Task: estimate the RPBE result for a single Ru adatom on W(110) with Ge in a quarter of its top layer (remark: not checked against measurements; the added element's arrangement is assumed).
Answer: lowest-barrier direction's hop activation energy 0.803 eV and E_exch, barrier for swapping with a top-layer atom 0.221 eV

Q: What does r²SCAN+rVV10 give for initially bare wurtzite ZnO(10-10), after adsorbing 8.9 HCl per nm² (1.34 nm² cell) (remark: a rebuilt layer, which a real surface needn't reach; from a provisional projection)?
A: The average Cl–Zn ICOHP of added Cl bonded to 2 Zn is -1.79 eV and the ICOBI-derived mean bond order of Cl–Zn bonds formed by added Cl having 2 Zn in the first coordination shell is 0.26.